Crystal & Space group & Case & Theory & Remark & Result & measured \\
\hline
substitutional defect Zn_Ga in an unsupported GaSe sheet one monolayer thick & - & - & rev-vdW-DF2 & such values missed their lab check & transition level above valence band (+1/0) 0.00 eV; transition level below conduction band (+1/0) 1.86 eV; transition level relative to the vacuum level (+1/0) -6.01 eV; transition level above valence band (0/-1) 0.74 eV; transition level below conduction band (0/-1) 1.13 eV; transition level relative to the vacuum level (0/-1) -5.28 eV & - \\
ferroelectric orthorhombic HfO$_2$ & - & point defect Mn$_{Hf}$ & r2SCAN with HSE06 band edges & a lower state may be missing; a charge may not be stable; less sure for a partly filled d or f shell; the carriers may be the host's own; the host's gap may be too narrow; this method missed its lab check & transition level above valence band (+3/+1) 0.00 eV; transition level below conduction band (+3/+1) 6.08 eV & - \\
interstitial O in amorphous In-Ga oxide (In:Ga = 1:2) & - & at a site where it rests at charge 0 as a peroxide ion, with O bonded to Ga at 1.83 Å, In at 2.26 Å, and O bonded to In at 2.14 Å, In at 2.45 Å & r2SCAN & a learned potential made the glass; not checked against measurements, and a related check on crystals missed; one site in one model; includes a lasting rearrangement of the glass & transition level above valence band (0/-2) 0.67 eV & - \\
diamond cubic Si & Fd-3m & interstitial Os, net spin 1 μB at charge +1 and 2 μB at charge 0 & DD-r2SCAN & - & transition level above valence band (+1/0) 0.29 eV; transition level below conduction band (+1/0) 0.85 eV & Si (Fd-3m): defect level above the valence band = 0.3 eV (for Os, donor, interstitial (uncertain)), defect level above the valence band = 0.3 eV (for Os, donor, probably interstitial) \\